Calculated properties

Calculations on Eu1 Ga1 (space group C2/m) with PET-OMat-S (machine-learned potential) yield a lowest optical phonon at the zone centre (negative if imaginary) of 46.15 cm⁻¹. Calculations on a substitutional Ga impurity at the Sn site (next to 5 S and 1 Te) in ordered SnS$_{1.5}$Se$_{0.25}$Te$_{0.25}$ (space group Cm) (1/8 substitution) with DFT (r2SCAN) yield a calculated widest gap near the Fermi level of 0.435 eV and a calculated gap between filled and empty levels of 0.000 eV.